Simulation summary

When substitutional rhodium on the zirconium site (Rh_Zr) in monoclinic ZrO2 (charge +1, spin 1, about C1 symmetry, nucleus: O with 4 Zr at 2.14 to 2.29 Å, 3.71 Å from the atom with the most spin) is calculated with r2SCAN on HSE06 geometries (remark: in a test radical the isotropic part was over 25% off the all-electron value), the ¹⁷O hyperfine coupling (Axx + Ayy + Azz)/3 is -2.53 MHz and the anisotropic ¹⁷O hyperfine coupling constant b (A∥ = a + 2b) is -1.26 MHz. We ran HSE06 on a pair made of substitutional titanium on the magnesium site and substitutional gallium on the magnesium site (Ti_Mg–Ga_Mg) in B1 MgO (charge 0, spin 1/2, about C2v symmetry, nucleus: O with 1 Ga at 2.08 Å and 5 Mg at 2.12 to 2.15 Å, 4.35 Å from the atom with the most spin, mean of 2 alike) (remark: this charge is never the stable one) and found that its ¹⁷O hyperfine coupling (Axx + Ayy + Azz)/3 is 17.1 MHz, its anisotropic ¹⁷O hyperfine coupling constant b (A∥ = a + 2b) is 1.82 MHz, its electric quadrupole interaction constant eQV_zz/h of O-17 is -1.91 MHz, its asymmetry of the EFG tensor is 0.02, its integrated spin magnetization in the atom's Voronoi volume is -0.013 electrons and its PAW-sphere s spin population of the atom is -0.002 electrons. When a pair made of the nitrogen interstitial and substitutional tantalum on the hafnium site (N_i–Ta_Hf) in monoclinic HfO2 (charge +1, spin 1/2, about C1 symmetry, nucleus: O with 1 Ta at 2.00 Å and 2 Hf at 2.09 to 2.14 Å, 2.93 Å from the atom with the most spin) is calculated with HSE06 (remark: this charge is never the stable one), the ¹⁷O hyperfine coupling (Axx + Ayy + Azz)/3 is -4.47 MHz, the anisotropic ¹⁷O hyperfine coupling constant b (A∥ = a + 2b) is -2.94 MHz, the integrated spin magnetization in the atom's Voronoi volume is 0.013 electrons, the PAW-sphere s spin population of the atom is 0.001 electrons and the integrated p spin density inside the atomic PAW sphere is 0.012 electrons. We ran DD-PBE0 on HSE06 geometries on a pair made of substitutional silicon on the aluminum site and substitutional silicon on the aluminum site (Si_Al–Si_Al) in θ-Al2O3 (charge -1, spin 1/2, on the Al site with 4 O at a mean 1.77 Å and the Al site with 6 O at a mean 1.93 Å, about Cs symmetry, nucleus: O with 3 Al at 1.77 to 1.82 Å, 3.25 Å from the atom with the most spin) (remark: this charge is never the stable one) and found that its ¹⁷O hyperfine coupling (Axx + Ayy + Azz)/3 is -68.5 MHz, its anisotropic ¹⁷O hyperfine coupling constant b (A∥ = a + 2b) is -7.76 MHz, its electric quadrupole interaction constant eQV_zz/h of O-17 is 3.57 MHz and its integrated spin magnetization in the atom's Voronoi volume is 0.056 electrons. We ran PBEsol on HSE06 geometries on substitutional platinum on the titanium site (Pt_Ti) in rutile TiO2 (space group P4_2/mnm) (charge +1, spin 1/2, about C1 symmetry, nucleus: O with 1 Pt at 1.90 Å and 2 Ti at 2.12 to 2.15 Å, with the most spin) and found that its ¹⁷O hyperfine coupling (Axx + Ayy + Azz)/3 is -14.1 MHz, its anisotropic ¹⁷O hyperfine coupling constant b (A∥ = a + 2b) is -53.0 MHz, its electric quadrupole interaction constant eQV_zz/h of O-17 is 5.39 MHz and its integrated spin magnetization in the atom's Voronoi volume is 0.345 electrons. We ran PBEsol on HSE06 geometries on a pair made of substitutional gallium on the hafnium site and substitutional aluminum on the zirconium site (Ga_Hf–Al_Zr) in ordered Hf0.5Zr0.5O2 (space group Pc) (polar orthorhombic phase, Hf and Zr in alternate (001) planes, charge -1, spin 1/2, about C1 symmetry, nucleus: O with 1 Al at 1.98 Å, 1 Zr at 2.02 Å and 1 Hf at 2.10 Å, 2.52 Å from the atom with the most spin) (remark: this charge is never the stable one) and found that its ¹⁷O hyperfine coupling (Axx + Ayy + Azz)/3 is -9.94 MHz, its anisotropic ¹⁷O hyperfine coupling constant b (A∥ = a + 2b) is -16.9 MHz, its electric quadrupole interaction constant eQV_zz/h of O-17 is -1.37 MHz and its integrated spin magnetization in the atom's Voronoi volume is 0.107 electrons. We ran r2SCAN on HSE06 geometries on a silicon–oxygen divacancy (V_Si–V_O) in zircon (ZrSiO4) (charge -1, spin 1/2, about C1 symmetry, nucleus: O with 2 Zr at 1.92 to 2.00 Å, 2.6 Å from the atom with the most spin) (remark: this charge is never the stable one; in a test radical the isotropic part was over 25% off the all-electron value) and found that its ¹⁷O hyperfine coupling (Axx + Ayy + Azz)/3 is -11.4 MHz and its anisotropic ¹⁷O hyperfine coupling constant b (A∥ = a + 2b) is -5.01 MHz. When W on Sn's site in rutile SnO2 (space group P42/mnm) (charge +1, spin 1/2, about D2h symmetry, nucleus: O with 1 W at 1.99 Å and 2 Sn at 2.10 to 2.11 Å, 1.99 Å from the atom with the most spin, mean of 4 alike) is calculated with PBEsol on HSE06 geometries (remark: sensitive to the k-mesh), the ¹⁷O hyperfine coupling (Axx + Ayy + Azz)/3 is -1.20 MHz, the anisotropic ¹⁷O hyperfine coupling constant b (A∥ = a + 2b) is -2.40 MHz, the electric quadrupole interaction constant eQV_zz/h of O-17 is 3.76 MHz and the integrated spin magnetization in the atom's Voronoi volume is 0.034 electrons. We ran HSE06 on Ge on Ga's site next to Mg on Ga's site in β-Ga2O3 (space group C2/m) (charge +1, spin 1/2, on the Ga site with 4 O at a mean 1.84 Å and the Ga site with 6 O at a mean 2.00 Å, about C1 symmetry, nucleus: O with 2 Ga at 1.90 Å and 1 Mg at 2.10 Å, with the most spin) and found that its ¹⁷O hyperfine coupling (Axx + Ayy + Azz)/3 is -75.2 MHz, its anisotropic ¹⁷O hyperfine coupling constant b (A∥ = a + 2b) is -91.9 MHz, its electric quadrupole interaction constant eQV_zz/h of O-17 is -7.13 MHz, its asymmetry of the EFG tensor is 0.49, its integrated spin magnetization in the atom's Voronoi volume is 0.577 electrons and its PAW-sphere s spin population of the atom is 0.013 electrons. We ran HSE06 on a pair made of the hydrogen interstitial and substitutional boron on the silicon site (H_i–B_Si) in zircon-type HfSiO4 (charge -1, spin 1/2, about C1 symmetry, nucleus: O with 1 Si at 1.65 Å and 2 Hf at 2.08 to 2.26 Å, 2.79 Å from the atom with the most spin) (remark: this charge is never the stable one) and found that its ¹⁷O hyperfine coupling (Axx + Ayy + Azz)/3 is -46.3 MHz, its anisotropic ¹⁷O hyperfine coupling constant b (A∥ = a + 2b) is -7.26 MHz, its electric quadrupole interaction constant eQV_zz/h of O-17 is 3.07 MHz, its asymmetry of the EFG tensor is 0.87, its integrated spin magnetization in the atom's Voronoi volume is 0.054 electrons and its PAW-sphere s spin population of the atom is 0.005 electrons.